When Ag2HgS3SiTe (Cm) is calculated with r²SCAN+rVV10, the crystallographic density D_x is 5.84 g/cc, the energy relative to competing phases is 68 meV/atom and the cohesion energy is 3.27 eV per atom.